DFT results

With PBEsol, we obtain for Ge3N4 (P31c, #159) (+2.4% uniaxial strain along [11-20]) a static k value of 10.0. As measured, Ge3N4 (phase not stated) has a static permittivity of 6.5 (film).
With HSE06, we obtain for Ta2Cu (P2_1/m, #11) a density of states within about 0.2 eV of the Fermi energy of 0.614 states/eV per atom.
Calculations on SrMoF6 (C2/m, #12) with PBEsol yield a shortest F–neighbor distance in the first coordination shell of 1.922 angstrom and a longest F bond length in the first coordination shell of 1.969 angstrom.
With PET-OMat-S (machine-learned potential), we obtain for La2Sn2Te (R-3m, #166) an elastic stiffness coefficient c11 of 63.41 GPa, an elastic stiffness coefficient c12 of 57.15 GPa, an elastic stiffness coefficient c13 of 34.38 GPa, an elastic stiffness coefficient c33 of 61.75 GPa and an elastic stiffness coefficient c44 of 24.99 GPa.
Calculations on MgRuO4 (Pnc2, #30) (+0.8% biaxial strain in the (001) plane) with r2SCAN yield a density of states within about 0.4 eV of the Fermi energy of 0.622 states/eV per atom, an E_strain of 0.858 meV/atom and an average in-plane normal stress (+ tensile, − compressive) of 1.586 GPa.
Calculations on Zn2Sn2P3As (C2, #5) with optB88-vdW (remark: doubtful: it includes the strain energy of another functional's geometry) yield an E_form of -0.19 eV per atom.
Calculations on Ni2Ge (P63/mmc) (+1% biaxial strain in the (11-20) plane) with HSE06 yield a mean atomic volume of 11.6 Å³/atom.
Calculations on HfAl2Mn3 (P4/mmm, #123) (+3.6% shear strain between [100] and [001]) with TASK yield a magnetic moment per atom of 1.66 μB/atom.
Calculations on Ta2VFe2Co (C2/m) with PET-OMat-S (machine-learned potential) yield an E_form of -0.24 eV per atom.
Calculations on Mg3ZnO4 (Pmm2, #25) with PBEsol yield a lowest zone-centre optic mode frequency (negative when imaginary) of 90.79 cm-1, a κ_l,avg (300 K) of 25.34 W m⁻¹ K⁻¹ and an orientation-averaged phonon thermal conductivity at room temperature for isotopically pure material of 26.18 W m⁻¹ K⁻¹.
With PET-OMat-S (machine-learned potential), we obtain for In2Ga2AsP3 (R3m, #160) an E_form of -0.17 eV per atom.
With r2SCAN, we obtain for Ge2Si (P3m1, #156) (-0.75% biaxial strain in the (0001) plane) an E_strain of 1.710 meV/atom and an average in-plane normal stress (+ tensile, − compressive) of -1.539 GPa.